Simulation summary

formula & space group & system & functional & remark & surface energy σ [J m-2] \\
\hline
(151)-oriented Ge$_{2}$Te$_{2}$Se surface & Cmc2$_{1}$, #36 & - & r2SCAN+rVV10 & - & 0.36 \\
(21-31)-oriented Sn$_{5}$Ga$_{3}$Cu$_{3}$Ir$_{8}$Ta$_{8}$ surface & R3m, #160 & - & r2SCAN & may be polar & 2.10 \\
(110)-oriented PdY$_{2}$Ge$_{6}$ surface & C2/m, #12 & - & r2SCAN & - & 1.15 \\
(001)-oriented IrRuFeGe surface & P4/nmm, #129 & - & r2SCAN & - & 1.37 \\
(0001)-oriented K$_{2}$CaS$_{2}$O$_{8}$ surface & R-3m, #166 & - & r2SCAN & - & 0.24 \\
(0001)-oriented Mo$_{7}$Nb$_{2}$C$_{6}$O$_{2}$N$_{2}$ surface & P6$_{3}$/mmc, #194 & - & r2SCAN & - & 2.26 \\
Ti6Co8Be15 & Fm-3m & (111) surface & r2SCAN & - & 2.38 \\
(20-25)-oriented Rh$_{3}$Tm$_{2}$Ge surface & R-3m, #166 & - & r2SCAN & - & 1.71 \\
(111)-oriented Ba$_{4}$As$_{2}$Te surface & Cc, #9 & - & r2SCAN+rVV10 & may be polar & 0.66 \\
(112)-oriented Pd$_{2}$TiHf surface & I4/mmm, #139 & - & r2SCAN & - & 1.63 \\
(100)-oriented Cu$_{3}$Ga$_{7}$Al$_{4}$N$_{4}$H$_{12}$Se$_{18}$ surface & C2, #5 & - & r2SCAN+rVV10 & - & 0.23 \\
(112)-oriented Ca$_{2}$Sb surface & I4/mmm, #139 & - & r2SCAN & - & 0.68 \\
MgNiIn & F-43m & (331) surface, no spin & r2SCAN & - & 1.04 \\
Mo2FeB2 & P4/mbm & (110) surface & r2SCAN & - & 3.44 \\
Sc2MnRh & Fm-3m & (310) surface & r2SCAN & - & 1.45 \\
K2HfO3 & Cmcm & (221) surface & r2SCAN & - & 0.62 \\
HgGaF5 & C2/c & (110) surface & r2SCAN+rVV10 & perhaps lowered by a distortion & 0.51 \\
(001)-oriented Cs$_{2}$Ni$_{5}$Co$_{2}$O$_{14}$As$_{2}$ surface & P-1, #2 & - & r2SCAN+U+rVV10 & - & 0.16 \\
(010)-oriented Ba$_{2}$Te$_{3}$Se$_{3}$ surface & Cm, #8 & - & r2SCAN & - & 0.39 \\
(011)-oriented ScNdCs$_{2}$S$_{4}$ surface & P2/c, #13 & - & r2SCAN+rVV10 & - & 0.49 \\
ZrRhSb & Pnma & (100) surface & r2SCAN & - & 1.72 \\
RhOsSbTeS2 & P21 & (100) surface & r2SCAN+rVV10 & - & 1.36 \\
SmNi4Si & Cmmm & (010) surface, no spin & r2SCAN & - & 1.93 \\
Mg3Ni5Pt & R-3m & (0001) surface & r2SCAN & - & 1.68 \\
(111)-oriented In$_{2}$Pt$_{2}$Ni$_{4}$N surface & P4/mmm, #123 & non-spin-polarized & r2SCAN & - & 1.47 \\
YCoGeO5 & Pbam & (100) surface, no spin & r2SCAN & - & 1.87 \\
Zn3SbTe2 & Imm2 & (010) surface & r2SCAN+rVV10 & - & 0.42 \\
(201)-oriented AlYGeO$_{5}$ surface & Pbam, #55 & - & r2SCAN & - & 1.34 \\
(112)-oriented W$_{5}$Si$_{6}$ surface & I4/mmm, #139 & - & r2SCAN & - & 2.54 \\
(010)-oriented CuBiO$_{2}$ surface & P2/c, #13 & - & r2SCAN+U+rVV10 & - & 0.20 \\
(010)-oriented Sn$_{3}$In$_{8}$Zn$_{4}$MoSb$_{15}$Te surface & Pm, #6 & - & r2SCAN+rVV10 & - & 0.60 \\
(101)-oriented RhCoGeO$_{5}$ surface & P2$_{1}$/c, #14 & non-spin-polarized & r2SCAN & - & 1.98 \\